## Ni3ScO3N (Pm-3m)
r²SCAN results
density: 6.17 g/cm³
cohesive energy: 5.35 eV/atom

## Ca1 N2 Nb1 (No. 166)
r²SCAN results
density: 5.53 g/cm³
energy above competing phases: 14 meV/atom
cohesive energy: 5.90 eV/atom
states at Fermi level: 0.41 per eV per atom

## Cs4Fe3F13 (P2/m)
r²SCAN+U results
density: 4.42 g/cm³
energy above competing phases: 10 meV/atom

## Y2ThGeSe3 (Cc)
r²SCAN+rVV10 results
density: 7.11 g/cm³
energy above competing phases: 97 meV/atom
cohesive energy: 5.65 eV/atom

## Be1 Cl1 N1 Sr1 (No. 64)
r²SCAN results
density: 3.72 g/cm³
energy above competing phases: -4 meV/atom
cohesive energy: 4.76 eV/atom

## Ba2AgAuBi2 (Pmmn)
r²SCAN results
density: 8.29 g/cm³
energy above competing phases: 3 meV/atom
cohesive energy: 3.35 eV/atom
states at Fermi level: 0.032 per eV per atom

## Fe4 Ni11 S16 (No. 164)
r²SCAN results
density: 5.07 g/cm³
energy above competing phases: 37 meV/atom
cohesive energy: 4.25 eV/atom
states at Fermi level: 0.25 per eV per atom

## B1 Na1 Pt3 (No. 191)
r²SCAN results
density: 13.91 g/cm³
energy above competing phases: -73 meV/atom
cohesive energy: 5.37 eV/atom
states at Fermi level: 0.27 per eV per atom

## MnVSiO4 (Imma)
r²SCAN+U results
density: 4.60 g/cm³
energy above competing phases: 20 meV/atom

## Bi1 Cd1 I1 O2 (No. 63)
r²SCAN+D4 results
density: 7.66 g/cm³

## F4 Fe2 Mn1 O2 (No. 60)
r²SCAN+U results
density: 4.45 g/cm³
energy above competing phases: -11 meV/atom

## Bi1 Br5 Ca4 (No. 65)
r²SCAN+rVV10 results
density: 3.88 g/cm³
energy above competing phases: 50 meV/atom
cohesive energy: 3.84 eV/atom